Calculated properties

compound & space group & case & functional & result \\
\hline
MgZrPd$_2$ intermetallic & No. 65 & +1.5% (100) biaxial strain & DFT-r2SCAN & longest Zr–X distance (X = first-shell neighbor) 3.441 Å; ε$_⊥$ (normal to the (100) plane) -1.685 % \\
cobalt iron bismuth oxide (CoFeBi$_2$O$_8$) & No. 65 & +0.75% (100) biaxial strain & DFT-PBEsol & total magnetic moment per atom 0.36 μB/atom \\
scandium platinum arsenide (Sc$_2$Pt$_8$As) & No. 123 & - & SevenNet-l3i5 (machine-learned potential) & ΔE$_f$ -0.85 eV per atom \\
magnesium cadmium mercury selenide (Mg$_2$CdHgSe$_4$) & No. 121 & - & DFT-PBEsol & a 6.051 Å; unit-cell parameter c 11.92 Å; mass per unit volume 5.155 g/cm³; mean distance to the closest neighbouring atom 2.590 Å \\
lutetium zinc silicide (Lu$_3$Zn$_4$Si$_2$) & No. 189 & - & DFT-PBEsol & average volume per atom 17.2 Å^3/atom \\
cobalt platinum nickel silicide (CoPtNi$_2$Si$_4$) & No. 107 & -2.4% (001) biaxial strain & mTASK & D(E) averaged from about 0.2 eV below to about 0.2 eV above E$_F$ 0.251 states/eV per atom \\
Hg$_3$CdZnS$_2$Te$_3$ & No. 6 & -1% (001) biaxial strain & DFT-r2SCAN & average volume per atom 29.6 Å^3/atom \\
chromium boride (Cr$_2$B$_3$) & No. 63 & +1% [010] uniaxial strain & DFT-r2SCAN & D(E) averaged from about 0.2 eV below to about 0.2 eV above E$_F$ 0.570 states/eV per atom; ΔE vs. the undeformed cell 1.213 meV per atom; axial stress under uniaxial loading (tensile positive) 5.416 GPa \\